Calculated properties

| formula | case | functional | remark | quadrupole coupling C_Q of ¹¹⁵In [MHz] | field-gradient asymmetry η |
|---|---|---|---|---|---|
| low-density a-InGaZnO₄ (ρ = 4.75 g/cm³) | In atom (bonded to 5 O; 2.99 Å from the defect) at interstitial H (charge -1; as H on metal; nearest metals In at 1.7 Å, In at 3.0 Å, Ga at 3.2 Å, In at 3.3 Å and Zn at 3.6 Å) | r2SCAN | such values missed their lab check, which had only other elements; a learned potential made the glass; usually not the lowest form at this charge | -295 | 0.55 |